First-principles data

crystal  symmetry  functional  result
C14H12Br4Hg2N4  P-1  r²SCAN+rVV10  number of electrons in occupied 5d states per Hg atom 9.9; occupied Hg 5d band centre relative to the VBM -5.86 eV; number of electrons in occupied 2p states per C atom 2.8; occupied C 2p band centre relative to the VBM -4.97 eV; number of electrons in occupied 2p states per N atom 3.2; occupied N 2p band centre relative to the VBM -4.94 eV
orthorhombic Y3CoZn2  Pnma  DFT (r2SCAN)  number of electrons in occupied 4d states per Y atom 2.4; mean energy of the filled yttrium 4d states measured from the Fermi level -1.63 eV; number of electrons in occupied 3d states per Co atom 7.8; mean energy of the filled cobalt 3d states measured from the Fermi level -1.94 eV; number of electrons in occupied 3d states per Zn atom 9.9; mean energy of the filled zinc 3d states measured from the Fermi level -7.18 eV
NH4TlCl3  P1  r²SCAN+rVV10  number of electrons in occupied 1s states per H atom 0.5; occupied H 1s band centre relative to the VBM -7.77 eV; number of electrons in occupied 3p states per Cl atom 5.5; occupied Cl 3p band centre relative to the VBM -1.47 eV
orthorhombic Sc13Zr3  Amm2  DFT (r2SCAN)  number of electrons in occupied 3d states per Sc atom 1.8; mean energy of the filled scandium 3d states measured from the Fermi level -0.94 eV; number of electrons in occupied 4d states per Zr atom 3.2; mean energy of the filled zirconium 4d states measured from the Fermi level -1.05 eV
PbPdSi(P2O7)2  P21/m  DFT (r2SCAN)  number of electrons in occupied 6s states per Pb atom 1.9; occupied Pb 6s band centre relative to the VBM -5.62 eV; number of electrons in occupied 6p states per Pb atom 0.8; occupied Pb 6p band centre relative to the VBM -4.12 eV; number of electrons in occupied 4d states per Pd atom 8.6; occupied Pd 4d band centre relative to the VBM -1.35 eV
KNb8O14  Pbam  DFT (r2SCAN)  number of electrons in occupied 3p states per K atom 6.0; mean energy of the filled potassium 3p states measured from the Fermi level -13.57 eV; number of electrons in occupied 4d states per Nb atom 3.1; mean energy of the filled niobium 4d states measured from the Fermi level -3.82 eV; number of electrons in occupied 2p states per O atom 4.9; mean energy of the filled oxygen 2p states measured from the Fermi level -4.94 eV
tetragonal Sr2Pd3AgSn4  P-4m2  DFT (r2SCAN)  number of electrons in occupied 5p states per Sn atom 3.0; mean energy of the filled tin 5p states measured from the Fermi level -2.63 eV
κ-Co3AlC  -  DFT (r2SCAN)  number of electrons in occupied 3d states per Co atom 7.8; mean energy of the filled cobalt 3d states measured from the Fermi level -2.39 eV; number of electrons in occupied 3p states per Al atom 2.4; mean energy of the filled aluminum 3p states measured from the Fermi level -4.07 eV; number of electrons in occupied 2p states per C atom 3.5; mean energy of the filled carbon 2p states measured from the Fermi level -6.05 eV